- (101)-oriented Ti₃Sb surface [I4/mcm], 9.3-Å-thick slab: r2SCAN+SOC E_vac − EF 3.6 eV
- Pt₃Se₄Te₂, In_Pt (next to 3 Se and 3 Te) in a sheet, substitution level 1/9: TM (remark: doubtful) E_vac − EF 5.0 eV
- (10-10)-oriented NiIn₆Bi₂ surface [P-62m], 6.9-Å-thick slab: DFT-HSE06 E_vac − EF 4.2 eV
- (101)-oriented Ti₃Cu₂ surface [I4/mmm], 12.0-Å-thick slab: DFT (LDA) E_vac − EF 3.7 eV
- TiV5 [Cmmm], (100) surface, 4.3 Å film: TM E_vac − EF 4.5 eV
- MgPtSn [P-62m], (10-10) surface, 4.3 Å film: DFT-r2SCAN (remark: doubtful) E_vac − EF 4.2 eV
- (101)-oriented NaPoSe₂ surface [I4₁/amd], 5.3-Å-thick slab: DFT (LDA) (remark: doubtful) E_vac − EF 4.5 eV
- (001)-oriented Ti₅WRu₆ surface [Immm], 12.9-Å-thick slab: GAM E_vac − EF 4.3 eV
- HfTa₂Se₆ [C2/m], 2D slab, 1L: rVV10 E_vac − EF 5.0 eV
- (001)-oriented NiCu₂Sn₄ surface [C2/m], 10.3-Å-thick slab: DFT-r2SCAN E_vac − EF 4.4 eV
- (0001)-oriented Ni₃Cu₂Al surface [P-3m1], 6.2-Å-thick slab: DFT (LDA) E_vac − EF 5.1 eV
- ScNiSn [Pnma], (100) surface, 9.9 Å film: DFT (LDA) E_vac − EF 4.3 eV